* Fe6AlGe [P4/mmm]: DFT (r2SCAN) site magnetic moment (max.) 2.70 μB, Js 1.80 T, magnitude of the spin polarization at the Fermi level 34 %, energetic preference for ferromagnetism over the lowest-lying alternative ordering 47 meV per magnetic atom